Calculated properties

K2PdS2 [Cmc21] by PBEsol -> lowest zone-centre optic mode frequency (negative when imaginary) 24.34 cm⁻¹
In2Ga2SSe3 [P1], neutral Ga vacancy (site 3 of 4), 32-atom cell by HSE06+D3(BJ) -> calculated largest eigenvalue gap in the neighborhood of the Fermi level 1.457 eV, calculated gap between the highest occupied and lowest unoccupied levels 0.000 eV
ordered Sn0.0625Ge0.5625Si0.375 [R3m] by r²SCAN+SOC -> calculated largest eigenvalue gap in the neighborhood of the Fermi level 0.333 eV, calculated gap between the highest occupied and lowest unoccupied levels 0.333 eV
Mg3Ir2Ag, (110) film, thickness: approx. 11 Å, indexing: ordered cell, substitution: Au for outermost Ag by HSE06 -> calculated Eg 0.00 eV
Gd2O3, (11-20) film, approx. thickness 7 Å, Ga instead of the outermost Gd by HSE06 -> calculated Eg 3.15 eV
ordered In0.5Ga0.5As [P-4m2], (100) face, film thickness 18.7 Å by HISS (remark: doubtful: it includes the strain energy of another functional's geometry) -> surface energy 0.65 J/m^2
Cu2ZnAlTe4 [Fmm2] by HSE06 -> calculated Eg 0.00 eV
GaAl2P2Sb [Cm], (010) surface, 10.0 Å film by HSE06 -> E_vac − E_CBM 4.26 eV
α-YSF, As dopant on a S site (As_S), site fraction 1/8 by PBEsol (remark: doubtful: the moment doesn't fit the electron count, so bands are partly filled on this k-mesh) -> total spin magnetic moment of the cell 0.556 μ_B, max. atomic spin moment ms 0.234 μ_B
ordered Ga0.2Al0.8P0.4Sb0.6 [Cm], (010) face, film thickness 4.2 Å by PBEsol -> E_vac − E_CBM 3.79 eV
rock-salt MnN, F dopant on a N site (F_N), site fraction 1/16 by LDA (remark: not the ground state; doubtful: it includes the strain energy of another functional's geometry) -> ΔE_sub -0.76 eV
La2Pt4AlGe3 [P-4m2], Ba dopant on a La site (Ba_La), site fraction 1/8 by PBEsol -> DOS near EF (about ±0.4 eV) 0.563 states/eV per atom